Simulation summary

Task: estimate the r2SCAN+U result for cubic MgMo₂O₄ in Fd3̄m.
Answer: wavenumber of the lowest optical phonon at the Γ point 151 cm^-1

Q: What does r2SCAN give for trigonal LiGeSbTe₃ in P3m1?
A: The computed energy gap is 0.91 eV.

Q: What does r2SCAN give for tetragonal LiMnTiO₄ in P4₃22 (remark: without LO-TO splitting)?
A: The highest-frequency Γ mode without LO–TO splitting is 682 cm^-1.

Task: estimate the PBEsol result for trigonal Ni₂Zn₂Ge in P3̄m1 (wavelength: 555, thickness: 200).
Answer: minimum principal-axis plasma energy ħω_p,min 5.01 eV, plasma frequency anisotropy ωp,mid/ωp,max along the principal axes 1, reflectance R at λ = 555 nm 49 %, quasi-static Q_LSPR (−ε1/ε2) at 555 nm 0.08, lightness in CIE L*a*b* colour space 75.3 and a* 4

Q: What does r2SCAN with the gap of G0W0@r2SCAN, with independent particles give for cubic BaSrZnWO₆ in F4̄3m (gap: G0W0, wavelength: 193, period: 100, width: 30, height: 150)?
A: The film RI at 193 nm is 2.77 and the Im(ñ) of the film at 193 nm is 1.17.

Q: What does r2SCAN give for the (010) surface of La5B2N6 in C2/m?
A: The γ_surf is 1.16 J m-2.

Task: estimate the HSE06 result for Li2ZnGeS4 in I-4.
Answer: net magnetization 0.00 μB per atom

Task: estimate the r2SCAN result for orthorhombic FeGaAl in Pmmm.
Answer: max. atomic moment 1.92 μ_B, saturation magnetization 0.00 T, absolute spin polarisation at the Fermi level 0.00 % and min(E_non-FM) − EFM -83 meV per magnetic atom

Q: What does r2SCAN give for a (010)-oriented orthorhombic ordered MgTe₀.₂₅Se₀.₇₅ surface in Pmn2₁?
A: The γ_surf is 0.44 J m-2.

Q: What does r2SCAN give for the (151) surface of Ho2HgPb3 in Cmmm?
A: The work function is 3.72 eV.

Q: What does r2SCAN+U give for GdV2O4 in Fddd?
A: The density is 6.66 g/cm3 and the energy relative to competing phases is 54 meV per atom.

Q: What does PBEsol give for CsPd2O3 in R-3m (temperature: 300, grain: 20)?
A: The κ_lat,c (300 K, BTE, PBEsol) is 1.55 W m⁻¹ K⁻¹.

Q: What does r2SCAN give for Sr5Sn3 in I4/mcm (remark: only rough, in a semimetal)?
A: The plasma frequency anisotropy ωp,mid/ωp,max along the principal axes is 1.

Q: What does HSE06 give for Ag4HgGe2S7 in Cc?
A: The minimum direct CB1–CB2 splitting near the CBM (HSE06, up to 5 eV) is 1.09 eV.

Task: estimate the G0W0@r2SCAN result for Sc3Ir2 in I4/mmm.
Answer: G0W0 quasiparticle lifetime of electrons 2 eV above the Fermi level 5.1 fs, G0W0 electron inelastic scattering length at 2 eV 1.3 nm, G0W0 electron inelastic scattering length at 5 eV 0.5 nm, inelastic lifetime τ of 2 eV holes in the G0W0 approximation 9.3 fs and G0W0 hole inelastic mean free path at 2 eV 3.9 nm

Task: estimate the r2SCAN result for triclinic SrBiVO₅ in P1̄.
Answer: shear modulus 27 GPa and modulus of elasticity 66 GPa

Task: estimate the r2SCAN result for FeB-type hafnium monosilicide.
Answer: fraction of the positive contribution to thermal expansion canceled by modes with negative Grüneisen parameters at room temperature (r2SCAN) 0.00 % and mean linear thermal expansion coefficient at room temperature within the full quasi-harmonic approximation (r2SCAN) 7.7 ×10⁻⁶ K⁻¹

Q: What does an independent-particle absorption spectrum (r2SCAN, shifted to HSE06's gap) give for SmB3O6 in C2/c (gap: HSE06, wavelength: 589, thickness: 500) (remark: 4f levels left out)?
A: The computed offset of the absorption edge above Eg is 0.21 eV, the n(589 nm) is 1.75 and the birefringence Δn at 589 nm is 0.069.

Task: estimate the r2SCAN+rVV10 result for a (001)-oriented L10 NiPt surface in P4/mmm.
Answer: γ_surf 2.77 J m-2

Q: What does HSE06 give for Cd3BeS4 in Pmn21?
A: The net magnetization is 0.00 μB per atom.

Task: estimate the r2SCAN+rVV10 result for a (101̄3)-oriented trigonal Sc₂CoCuSn₂ surface in P3m1.
Answer: γ_surf 1.54 J m-2

Task: estimate the r2SCAN result for a (151)-oriented orthorhombic BaCd₄Ge₂ surface in Cmmm.
Answer: work function 3.47 eV

Q: What does r2SCAN give for a (001)-oriented monoclinic InGeO₃ surface in C2/m?
A: The γ_surf is 1.38 J m-2.

Task: estimate the r2SCAN result for PbAu3O6 in C2/m (remark: the magnetic order is undecided).
Answer: max. atomic moment 0.11 μ_B, saturation magnetization 0.00 T and min(E_non-FM) − EFM -3 meV per magnetic atom

Q: What does optB86b-vdW give for tetragonal K₂CuCl₅ in I4mm?
A: The volume per atom is 26.1 Å3/atom.

Task: estimate the r2SCAN result for monoclinic LuYO₂(O₂) in Cm.
Answer: volume per atom 12.5 Å3/atom

Q: What does time-dependent r2SCAN give for monoclinic MgIrO₄ in P2₁/c?
A: The energy of the dominant peak in the electron energy-loss spectrum from time-dependent DFT is 27.8 eV.

Q: What does HSE06 give for trigonal AlSiCN in P3m1?
A: The computed energy gap is 4.41 eV.

Q: What does r2SCAN give for tetragonal DyPaO₄ in P4/mmm (remark: 4f moments left out)?
A: The net magnetization is 0.00 μB per atom.

Task: estimate the r2SCAN+U result for GaV2O6 in Cm.
Answer: computed energy gap 0.60 eV

Task: estimate the r2SCAN result for hexagonal SrPt₂B in P6₂22.
Answer: net magnetization 0.00 μB per atom

Q: What does r2SCAN give for the (10-17) surface of YHfN2 in R-3m?
A: The γ_surf is 1.83 J m-2.